First-principles data

Formula & Symmetry & Method & Result & experiment \\
\hline
Zn6Ga2O9 & P-31m & r2SCAN & ρ 6.58 g/cm^3; energy relative to the most stable decomposition products 140 meV per atom; E_coh 3.98 eV/atom & - \\
Sc3Zr7W2N12 & C2/m & r2SCAN & ρ 7.87 g/cm^3; E_coh 6.93 eV/atom; density of states at the Fermi level 0.271 per eV per atom & - \\
Ca7PbNb8F48 & R3m, rhombohedral & r2SCAN & ρ 2.92 g/cm^3; energy relative to the most stable decomposition products 38 meV per atom; E_coh 5.27 eV/atom & - \\
RbHf4N5 & R-3m, rhombohedral & r2SCAN & ρ 10.88 g/cm^3; energy relative to the most stable decomposition products 28 meV per atom; E_coh 6.69 eV/atom; density of states at the Fermi level 0.16 per eV per atom & - \\
Ti6PbC5 & P63/mmc, hexagonal & r2SCAN & ρ 6.46 g/cm^3; E_coh 6.63 eV/atom; density of states at the Fermi level 0.34 per eV per atom & - \\
ScAl2Te4 & R-3m & optB88-vdW & ρ 4.61 g/cm^3; energy relative to the most stable decomposition products 72 meV per atom; density of states at the Fermi level 0.49 per eV per atom & - \\
TaW2Mo5Ge4Si12 & P4/mmm, tetragonal & r2SCAN & ρ 8.24 g/cm^3; energy relative to the most stable decomposition products 49 meV per atom; E_coh 5.47 eV/atom; density of states at the Fermi level 0.11 per eV per atom & - \\
YPdTe2 & P-3m1 & r2SCAN+rVV10 & ρ 6.57 g/cm^3; energy relative to the most stable decomposition products 143 meV per atom; E_coh 4.49 eV/atom; density of states at the Fermi level 0.49 per eV per atom & - \\
Na3SbO & Cm, monoclinic & r2SCAN+rVV10 & ρ 3.18 g/cm^3; energy relative to the most stable decomposition products 65 meV per atom; E_coh 2.85 eV/atom & - \\
Li5InTe3 & Pnma, orthorhombic & r2SCAN+rVV10 & ρ 4.20 g/cm^3; energy relative to the most stable decomposition products 65 meV per atom; E_coh 2.99 eV/atom & - \\
Cd3TeSe2 & P3m1, trigonal & r2SCAN+rVV10 & ρ 5.67 g/cm^3; energy relative to the most stable decomposition products 17 meV per atom; E_coh 2.62 eV/atom & - \\
BiNbO5 & Cc, monoclinic & r2SCAN & ρ 7.08 g/cm^3; energy relative to the most stable decomposition products 155 meV per atom; E_coh 5.10 eV/atom & - \\
LuAlO3 & P63/mmc & r2SCAN & ρ 7.31 g/cm^3; E_coh 6.79 eV/atom & LuAlO3 (perovskite, Pnma): density = 8.3 g/cm³ (single crystal, Ce-activated) \\
Na7Mg8CdOF23 & Pm, monoclinic & r2SCAN & ρ 3.44 g/cm^3; energy relative to the most stable decomposition products 28 meV per atom; E_coh 4.53 eV/atom & - \\
K2Ag2PdTe3 & P4/nmm & r2SCAN+rVV10 & ρ 5.81 g/cm^3; energy relative to the most stable decomposition products 59 meV per atom; E_coh 3.11 eV/atom; density of states at the Fermi level 0.31 per eV per atom & - \\
Ba2Sr4Y3W6N18 & C2/m, monoclinic & r2SCAN & ρ 7.82 g/cm^3; energy relative to the most stable decomposition products -2 meV per atom; E_coh 5.97 eV/atom; density of states at the Fermi level 0.11 per eV per atom & - \\